First-principles data

Q: What does r2SCAN give for Al3 Ru1 Sc3 Sn2 in P-62m?
A: The Bader volume averaged over Sc sites is 12.2 Å^3, the Bader volume averaged over Ru sites is 35.1 Å^3, the Bader volume averaged over Al sites is 11.2 Å^3 and the Bader volume averaged over Sn sites is 35.5 Å^3.

Q: What does r2SCAN+U give for Rb2Cu(H2P2O7)2·2H2O in P-1?
A: The saturation magnetisation μ_0M_s is 0.031 T.

Task: estimate the r2SCAN result for C1 In1 Sc2 Y1 in P4/mmm.
Answer: ratio of absorption cross-section to particle volume for a small sphere suspended in water at wavelengths of 400 to 700 nm 12 μm²/μm³ and ratio of absorption cross-section to particle volume for a small sphere suspended in water at wavelengths of 700 to 1350 nm 4.2 μm²/μm³

Q: What does r2SCAN+rVV10 give for Fr2 Pa1 Te3 in C2/m?
A: The distance to the convex hull is 0.0 meV/atom, the mass density is 6.42 g/cm3 and the formation energy with SOC is -1.202 eV per atom.

Task: estimate the r2SCAN+rVV10 result for La3 N1 Se1 Te1 in P2_1/m.
Answer: energy width ΔE of the hyperbolic window 0.00 eV and mean imaginary part of the interband dielectric function from 800 to 2500 nm 16

Task: estimate the r2SCAN+U result for Bi1 O6 Ti1 W1 in C2.
Answer: formation energy per atom -2.3 eV per atom

Task: estimate the r2SCAN + spin-orbit coupling result for C6H18Cl3InO3S3 in P-1.
Answer: hole-band spin splitting 0.00 meV, α (VB spin splitting) 0.00 eV Å, energy separation of the spin-split conduction bands 0.00 meV and SOC-induced spin-splitting parameter α (conduction band) 0.00 eV Å

Q: What does r2SCAN+U give for Ca1 Ni2 O4 in C2/c?
A: The Néel temperature is 16 K, the mean-field estimate of the ordering temperature is 24 K, the Curie-Weiss temperature θCW is -8.3 K, the energy width of the spin-wave spectrum is 18 meV, the maximum magnon velocity is 3.7 km s⁻¹ and the lowest spin-wave speed c_min is 2.9 km s⁻¹.